First-principles data

With r2SCAN+rVV10, we obtain for the reaction GeH2(g) → GeH2* (addition to dangling bonds; the Ge atom bridges the two sites) at the two atoms of one dimer (bare Ge and bare Ge) on H/Si(001)-(2×1), H-covered everywhere but the reaction site (periodic surface cell, 2.36 nm²) a length of the shorter of the two new Ge–Ge bonds in the product of 2.41 Å and a newly formed Ge–Ge bond length in the product (longer of two) of 2.41 Å.